DFT results

Task: estimate the PBE0-D3(BJ)//ωB97X-D3(BJ) result for the gas-phase protolysis Zn(CH3)2 + HCl → Zn(CH3)Cl + CH4 (remark: the same calculation in ωB97M-V missed its lab check on activation energies).
Answer: activation enthalpy at 298 K relative to the separated reactants on the singlet surface 16.9 kJ/mol

Task: estimate the PBE0-D3(BJ) result for the gas-phase reaction Pb(OiPr)2 → Pb(OH)(OiPr) + propene (remark: not checked against measurements).
Answer: Δ‡H at 298 K (one step) 242.7 kJ/mol and one-step entropy change on activation at 298 K and 1 bar 0 J/(mol K)

Q: What does r2SCAN-D4//PBE0-D3(BJ) give for the gas-phase reaction SiMe2(NMe2)2 + NH3 → SiMe2(NH2)(NMe2) + HNMe2 (remark: not checked against measurements; the barrier from the reactants' complex may be much higher)?
A: The Δ‡H (one step, 298 K, from separated reactants) is 123.3 kJ/mol.

Task: estimate the r2SCAN-D4//PBE0-D3(BJ) result for the gas-phase reaction SiF2I2 → SiF2 + I2 (remark: the same calculation in ωB97M-V missed its lab check on main-group barriers; the program warned about an electronic state).
Answer: one-step enthalpy of activation, 298 K 313.3 kJ/mol

Task: estimate the CCSD(T)//PBE0-D3(BJ) result for the gas-phase reaction Si(nPr)(NMe2)3 → SiH(NMe2)3 + propene (remark: not checked against measurements).
Answer: Δ‡H at 298 K (one step) 339.4 kJ/mol

Task: estimate the r2SCAN-D4//ωB97X-D3(BJ) result for the bimolecular gas-phase exchange GeCl₄ + AlI₃ → GeCl₃I + AlClI₂ (remark: not checked against measurements).
Answer: activation enthalpy at 298 K relative to the separated reactants on the singlet surface 33.0 kJ/mol

Q: What does ωB97M(2)//PBE0-D3(BJ) give for the gas-phase reaction Zr(OEt)4 → Zr(OH)(OEt)3 + C2H4 (remark: not checked against measurements)?
A: The Δ‡H at 298 K (one step) is 276.5 kJ/mol.

Task: estimate the r2SCAN-D4//ωB97X-D3(BJ) result for the gas-phase formation of GeH₃NHNH₂ and H₂ from GeH₄ and N₂H₄ by protonolysis (remark: the same calculation in ωB97M-V missed its lab check on activation energies).
Answer: activation enthalpy at 298 K relative to the separated reactants on the singlet surface 176.3 kJ/mol

Q: What does ωB97M(2)//PBE0-D3(BJ) give for the gas-phase reaction GaCp3 + H2O → GaCp2(OH) + CpH (remark: not checked against measurements; the barrier from the reactants' complex may be much higher)?
A: The Δ‡H (one step, 298 K, from separated reactants) is 12.6 kJ/mol.

Q: What does ωB97M(2)//PBE0-D3(BJ) give for the gas-phase reaction Si(CH3)3(N(CH3)2) → SiH(CH3)3 + CH3NCH2 (remark: the same calculation in ωB97M-V missed its lab check on main-group barriers)?
A: The one-step enthalpy of activation, 298 K is 343.4 kJ/mol.

Q: What does ωB97M-V//ωB97X-D3(BJ) give for the reaction TaF₅(g) + SiHCl₃(g) → Ta(SiCl₃)F₄(g) + HF(g) (remark: not checked against measurements; the saddle lies below the separated products)?
A: The activation enthalpy at 298 K relative to the separated reactants on the singlet surface is 174.9 kJ/mol.

Q: What does CCSD(T)//PBE0-D3(BJ) give for the gas-phase reaction Ti(OMe)3(OEt) → Ti(OH)(OMe)3 + C2H4 (remark: not checked against measurements)?
A: The Δ‡H at 298 K (one step) is 266.4 kJ/mol.